Zr2NbAuN (P4/mmm)
functional: HSE06 hybrid DFT
D(E) averaged from about 0.2 eV below to about 0.2 eV above E_F: 0.384 states/eV per atom